DFT results

Q: What does BLYP give for BaAgCu (#187)?
A: The ΔE_f is -0.30 eV per atom.

Q: What does r2SCAN+rVV10 give for Pb3Hg2Se5 (R3m)?
A: The ΔE_f is -0.31 eV per atom.

Task: estimate the r2SCAN result for Si₁₀GeC (#8).
Answer: ΔE_f 0.14 eV per atom

Task: estimate the HSE06 result for W₂Mo₂Te₅Se₃ (#6) (remark: doubtful: it includes the strain energy of another functional's geometry).
Answer: ΔE_f -0.34 eV per atom